Compound & Symmetry & Theory & Refractive index in the long-wavelength limit & Electronic dielectric constant & Optical constant n at 589 nm & Double refraction at long wavelengths & Refractive-index anisotropy at 589 nm & Reciprocal dispersive power \\
\hline
Rb2NpBr4F2 & C2/m & r2SCAN+rVV10 shifted to the HSE06 gap & 1.73 & 2.99 & 1.76 & 0.119 & 0.138 & 32 \\